formula, space group, functional, remark, mixing energy relative to BaSrCuO2Se and BaSrPdO2Se in the I4/mmm structure [meV per atom]
Ba2Sr2CuPdO4Se2, I-4m2, LAK, doubtful: it includes the strain energy of another functional's geometry, -1.595